DFT results

| formula | symmetry | theory | mean distance from Cd to its 2 nearest neighbours [Å] |
|---|---|---|---|
| CdBi2S4 | #12 | r2SCAN | 2.616 |